Computed values

With r²SCAN with spin–orbit coupling, we obtain for Lu₄NiGa₁₂ [Im-3m] (r2SCAN structure) an areal ballistic conductance for transport normal to the (001) plane of 0.216 ×10¹⁵ S/m², an areal ballistic conductance for transport normal to the (110) plane of 0.218 ×10¹⁵ S/m² and an areal ballistic conductance for transport normal to the (111) plane of 0.223 ×10¹⁵ S/m².